Computed values

reactant complex for gas-phase oxidative addition of Cl2 to RhCl3 to give RhCl5, singlet by ωB97X-D3(BJ) -> length of the chlorine–chlorine bond that breaks during the reaction 1.98 Å, MBO(Cl–Cl), bond broken by the reaction 1.08, Rh–Cl bond length (shorter bond formed by the reaction) 2.46 Å, Rh-Cl Mayer index, shorter of the reaction's new bonds 0.38, r(Rh–Cl) for the longer of the bonds formed in the reaction 3.56 Å, Mayer bond order (MBO) of the longer Rh–Cl bond made in the reaction 0.03
tetragonal germanium(IV) oxide, point defect V_O, net spin 1 μB at charge +1 and 0 μB at charge 0 by r2SCAN (remark: one charge is never the lowest (negative U); such values missed their lab check) -> reorganization energy in charge state +1, from the optimized geometry of charge state 0 1.28 eV, SHR in charge state +1, from the geometry of charge state 0 32, effective phonon energy at charge +1, +1/0 configuration coordinate 33 meV, reorganization energy in charge state 0, from the optimized geometry of charge state +1 1.04 eV, SHR in charge state 0, from the geometry of charge state +1 24, effective phonon energy at charge 0, +1/0 configuration coordinate 35 meV